HSE06 gives Vac(Pd)× (site 3 of 5) in tetragonal Pd12CuSn3 (P4/mmm) (32-atom supercell, elemental reference states) (remark: doubtful: it includes the strain energy of another functional's geometry) a defect formation energy of 1.15 eV.
r2SCAN predicts that monoclinic Sn3Ge8Si (Cm) has a lattice constant a of 15.45 Å, a lattice constant b of 4.142 Å and a lattice constant c of 9.912 Å.
r2SCAN predicts that C(N) (site 2 of 5) in monoclinic CsSrN9 (C2/c) (1 of 36 replaced) has a substitution energy of 2.49 eV.
r2SCAN predicts that a neutral Fe-on-Ga antisite in Fe3Ga (Pm-3n) (32-atom cell, Ga-rich) has a defect formation energy of 0.57 eV.
r²SCAN+rVV10 gives rhombohedral Y8Ge3TeSe4 (R-3m) a density of states within about 0.4 eV of the Fermi level of 0.239 states/eV per atom.
PBEsol gives a (001)-oriented monoclinic Rh5NiIn6 surface (P2/m) (t_film = 6.8 Å) a theoretical band gap of 0.00 eV.
r2SCAN predicts that Mg(Sn) in hexagonal Ti3Sn (1 of 6 replaced) has a substitution energy of 1.83 eV.
PBEsol predicts that tetragonal TiTaW2 (P4mm) has a density of states within about 0.4 eV of the Fermi level of 1.089 states/eV per atom.